Simulation summary

Task: estimate the DFT-PBEsol result for Nb₃WAl₂C₂ in P3m1.
Answer: DOS near E_F (about ±0.4 eV) 0.373 states/eV per atom

Q: What does HSEsol give for a neutral Ge-on-Hf antisite in HfTiGe in I4/mmm (30-atom cell)?
A: The DOS near E_F (about ±0.4 eV) is 0.602 states/eV per atom.

Q: What does DFT (LDA) give for Zr substituting for Sc in CaScB4 in P6/mmm (1 in 4)?
A: The DOS near E_F (about ±0.4 eV) is 0.265 states/eV per atom.

Task: estimate the r2SCAN+SOC result for TaW₄MoN₆ in P3m1.
Answer: DOS near E_F (about ±0.4 eV) 0.639 states/eV per atom

Task: estimate the AM05 result for Sc₁₀Ge₃Te₃ in P6̄2m.
Answer: DOS near E_F (about ±0.4 eV) 0.822 states/eV per atom

Task: estimate the DFT (LDA) result for a Cl-on-S substitution (Cl_S) (site 2 of 7) in Ta₃WS₇Se in Cm (1 in 21).
Answer: DOS near E_F (about ±0.4 eV) 0.482 states/eV per atom

Task: estimate the BEEF-vdW result for a Ni-on-Cu substitution (Ni_Cu) in LaCuO₃ in R3̄c (1 in 8).
Answer: DOS near E_F (about ±0.4 eV) 0.263 states/eV per atom

Q: What does HISS give for a neutral Cu vacancy (next to 3 Ag, 5 Co and 4 Cu) in Co3Ag2Cu3 in Cm (24-atom cell)?
A: The DOS near E_F (about ±0.4 eV) is 0.236 states/eV per atom, the spin polarisation near the Fermi level is -11.59 %, the total spin moment m_s of the cell is 17.57 Bohr magnetons and the largest single-site spin moment (m_max) is 2.031 Bohr magnetons.

Q: What does HSEsol give for a neutral Ta monovacancy (v_Ta) in TaV₂Si₆ in C222 (36-atom cell)?
A: The DOS near E_F (about ±0.4 eV) is 0.287 states/eV per atom.

Q: What does SCAN give for K₂TaRuO₆ in Fm3̄m (remark: not the ground state; doubtful: the run may have ended in a false, metastable or unconverged electronic or spin state)?
A: The DOS near E_F (about ±0.4 eV) is 0.511 states/eV per atom and the largest single-site spin moment (m_max) is 0.000 Bohr magnetons.

Q: What does hybrid DFT (HSE06) give for a neutral N-on-C antisite (N_C) in Ti₅Al₂CN₂ in R3̄m (40-atom cell)?
A: The DOS near E_F (about ±0.4 eV) is 0.342 states/eV per atom.

Q: What does hybrid DFT (HSE06) give for a neutral Se monovacancy (V_Se) (5-fold site) in MgY₃Sc₃Se₈ in R3̄m (30-atom cell)?
A: The DOS near E_F (about ±0.4 eV) is 0.262 states/eV per atom.

Task: estimate the DFT-PBEsol result for PdPt₂Sb₂ in R3̄m.
Answer: DOS near E_F (about ±0.4 eV) 0.383 states/eV per atom

Task: estimate the DFT (r2SCAN) result for Au₇Bi in Fm3̄m.
Answer: DOS near E_F (about ±0.4 eV) 0.313 states/eV per atom

Task: estimate the DFT-PBEsol result for Pd₅AuCu₂ in I4/mmm.
Answer: DOS near E_F (about ±0.4 eV) 0.891 states/eV per atom

Task: estimate the SG4 result for a neutral Sr interstitial (Srᵢ) in Sr₂PtAl in R3m (28-atom cell).
Answer: DOS near E_F (about ±0.4 eV) 0.828 states/eV per atom

Q: What does HISS give for a neutral W vacancy in WAl3 in Pmm2 (32-atom cell)?
A: The DOS near E_F (about ±0.4 eV) is 0.187 states/eV per atom.

Q: What does DFT (r2SCAN) give for Zr substituting for W (site 1 of 3) in Nb2W5C2N5 in P-6m2 (6.67% Zr)?
A: The DOS near E_F (about ±0.4 eV) is 0.288 states/eV per atom.

Task: estimate the hybrid DFT (HSE06) result for MgPt₉Al₂ in P4/mmm.
Answer: DOS near E_F (about ±0.4 eV) 0.515 states/eV per atom

Task: estimate the OFR2 result for Nb₃S₄ in P6₃/m.
Answer: DOS near E_F (about ±0.4 eV) 0.442 states/eV per atom

Task: estimate the r2SCAN+SOC result for an Al-on-Ge substitution (Al_Ge) (6-fold site) in TiV₃C₂Ge₂ in P3m1 (1 in 8).
Answer: DOS near E_F (about ±0.4 eV) 0.579 states/eV per atom

Task: estimate the r2SCAN-L result for Cr2Ti4TaNbN8 in C2/m.
Answer: DOS near E_F (about ±0.4 eV) 0.519 states/eV per atom, spin polarisation near the Fermi level 10.20 % and largest single-site spin moment (m_max) 2.309 Bohr magnetons

Task: estimate the DFT (LDA) result for Sb substituting for Ta in 1T-TaS2 in P-3m1 (1 in 9).
Answer: DOS near E_F (about ±0.4 eV) 0.408 states/eV per atom

Task: estimate the rVV10 result for a Cr-on-Sn substitution (Cr_Sn) (site 1 of 2) in TiSn₃S₈ in C2/m (1 in 6) (remark: doubtful: it relaxed to a cell whose proportions differ from the given one's by over 8%).
Answer: DOS near E_F (about ±0.4 eV) 0.304 states/eV per atom, spin polarisation near the Fermi level 33.02 %, total spin moment m_s of the cell 2.429 Bohr magnetons and largest single-site spin moment (m_max) 2.493 Bohr magnetons